Calculated properties

- IrMoO5 in Amm2, (010) surface, 3.9 Å film: revPBE (remark: doubtful: it includes the strain energy of another functional's geometry) surface energy γ 0.34 J m⁻²
- Pb3Se2Te in C2/c, monoclinic, (0 1 0) slab, 13.2 Å thick film: DFT (PBEsol) surface energy γ 0.35 J m⁻²
- gadolinium oxyselenide in I4/mmm, tetragonal, (1 0 1) slab, 3.6 Å thick film: MACE-MPA-0 (machine-learned potential) surface energy γ 0.76 J m⁻²
- Cd3SSeTe in P3m1, (11-20) surface, 4.3 Å film: DFT (PBE) (remark: doubtful: it includes the strain energy of another functional's geometry) surface energy γ 0.17 J m⁻²
- FeB-type zirconium monosilicide, (0 1 0) slab, 9.4 Å thick film: DFT (PBE) (remark: doubtful: it includes the strain energy of another functional's geometry) surface energy γ 1.82 J m⁻²
- HfW in Cmmm, orthorhombic, (1 0 0) slab, 10.0 Å thick film: DFT (LDA) (remark: doubtful: it includes the strain energy of another functional's geometry) surface energy γ 2.65 J m⁻²
- SnSiO4 in P-42_1m, tetragonal, (1 0 0) slab, 4.5 Å thick film: PBEsol+D3(BJ) (remark: doubtful: it includes the strain energy of another functional's geometry) surface energy γ 0.96 J m⁻²
- orthorhombic TiNiSi, (0 1 0) slab, 7.3 Å thick film: DFT (r2SCAN) (remark: doubtful: it includes the strain energy of another functional's geometry) surface energy γ 2.74 J m⁻²
- delta′-dititanium nitride, (0 0 1) slab, 13.2 Å thick film: DFT (PBEsol) surface energy γ 2.16 J m⁻²
- B2 nickel monoaluminide in Pm-3m, cubic, (1 1 0) slab, 22.3 Å thick film: DFT (PBEsol) surface energy γ 1.80 J m⁻²
- TaNbN2 in Imm2, (100) surface, 5.8 Å film: MACE-MPA-0 (machine-learned potential) surface energy γ 2.54 J m⁻²
- zinc germanium nitride in P2_1/c, monoclinic, (0 1 0) slab, 15.9 Å thick film: DFT (PBEsol) surface energy γ 1.44 J m⁻²
- TiWSi4 in F222, (110) surface, 6.1 Å film: PET-OMat-S (machine-learned potential) surface energy γ 2.36 J m⁻²
- alpha-titanium, (0001) slab, 11.6 Å thick film: DFT (PBEsol) surface energy γ 2.15 J m⁻²; vs experimental value: Ti (P63/mmc): mean surface energy 1.7 J/m²
- Lu2AlGaB8 in Amm2, (010) surface, 4.6 Å film: DFT (PBEsol) surface energy γ 2.87 J m⁻²
- AlSb in F-43m, (110) surface, 8.7 Å film: PET-OMat-S (machine-learned potential) surface energy γ 0.54 J m⁻²